crystal; system; method; remark; energy to split into adsorbed clusters of 4 and 2 atoms [eV]
Ru_6 on single-layer MoSe2; most stable configuration found, no reaction with the surface; DFT (PBEsol); "the same calculation in r2SCAN+rVV10 missed its lab check; rests on an intact structure that is metastable against reacting with the surface; its magnetic state differs between methods"; 3.64
Ir_6 on single-layer MoS2; most stable configuration found, no reaction with the surface; HSE06+D3(BJ)//r²SCAN+rVV10; "the same calculation in r2SCAN+rVV10 missed its lab check; rests on an intact structure that is metastable against reacting with the surface; the program warned about an electronic state"; 2.21